Within DFT (PBE), TaMo3As4 (space group P-6m2, hexagonal) is found to have a density of states within about 0.2 eV of the Fermi energy of 0.412 states/eV per atom.

Within SevenNet-0 (machine-learned potential), SrLa2SnO6 (space group P21/c, monoclinic) (under an applied pressure of 3 GPa) is found to have a volume per atom of 15.5 Å^3/atom.